DFT (r2SCAN) gives the (100) surface of Ag8In (I4/mmm) (4.3 Å film) an average nearest-neighbor distance ⟨d$_{NN}$⟩ of 2.824 angstrom, a vertical distance between the film's topmost and bottommost nuclei of 2.807 angstrom and a shortest interatomic contact of 2.769 angstrom.

DFT (r2SCAN) predicts that Ta substituting for Ti in Ti3Ni4 (R-3) (1 in 12) has a ΔE$_{sub}$ of 0.48 eV.

HISS gives the (101) surface of NiCu4 (I4/mmm) (5.0 Å film) a DOS within ~0.2 eV of E$_{F}$ of 0.306 states/eV per atom.

rev-vdW-DF2 gives Ga2TeS (P2/m) a formation energy per atom of -0.50 eV/atom.

hybrid DFT (HSE06) predicts that Ba2Zn4In3Sn (P-4m2) has a DOS within ~0.4 eV of E$_{F}$ of 0.356 states/eV per atom.

hybrid DFT (HSE06) predicts that monoclinic Y$_{6}$LiCu$_{11}$Sn$_{3}$Ge$_{9}$ (P2, #3) has a DOS within ~0.4 eV of E$_{F}$ of 0.262 states/eV per atom.

DFT (r2SCAN) predicts that a 2D sheet of ordered PbS$_{0.5}$Te$_{0.125}$Se$_{0.375}$ (remark: doubtful) has an electron affinity of 2.74 eV.

MACE-MPA-0 (machine-learned potential) predicts that orthorhombic Y$_{2}$ScN$_{3}$ (Immm, #71) has a formation energy per atom of -1.77 eV/atom.

DFT (PBEsol) predicts that a neutral Ta-on-La antisite (site 2 of 2) in KLa2TaO6 (R3) (30-atom cell) has a theoretical largest spacing between adjacent energy levels near the Fermi level of 2.741 eV and a theoretical energy separation between the highest filled and lowest empty states of 0.000 eV.

r2SCAN+SOC gives Nb4Ir3Rh (Pmmm) a DOS within ~0.4 eV of E$_{F}$ of 0.804 states/eV per atom.

vdW-DF2 predicts that H$_{i}^{0}$ in trigonal KNiAu$_{3}$C$_{6}$N$_{6}$ (P312, #149) (34-atom cell) has a total spin magnetic moment of the cell of 3 μB and a max. atomic spin moment m$_{s}$ of 1.572 μB.

rigid-ion Morse (force field) gives cubic ordered Ba$_{0.5}$Sr$_{0.5}$Zr$_{0.5}$Ti$_{0.5}$O$_{3}$ (F$\bar{4}$3m, #216) (remark: doubtful: the cell and its end members may not have kept one structure) a formation energy referenced to the Fm$\bar{3}$m phases of Ba$_{2}$ZrTiO$_{6}$ and Sr$_{2}$ZrTiO$_{6}$ of 3.162 meV atom⁻¹.

HSE03 gives cubic Au$_{2}$Al (Fm$\bar{3}$m, #225) a theoretical bandgap energy of 0.00 eV. Experiment gives Au2Al (phase not stated) a band gap of 0 eV (metallic, no gap).

DFT (r2SCAN) gives Ga substituting for Ni (site 1 of 2) in α-NiMoO4 (C2/m) (1 in 4) a total spin magnetic moment of the cell of 5 μB and a max. atomic spin moment m$_{s}$ of 1.651 μB.

EAM (force field) predicts that a (001)-oriented surface of monoclinic Pt$_{7}$Ag$_{4}$ (C2/m, #12) (13.4 Å film) has a surface energy γ of 2.47 J m⁻².

r2SCAN+D3(BJ) predicts that Ga5N2P3 (Imm2) has a formation energy per atom of -0.41 eV/atom.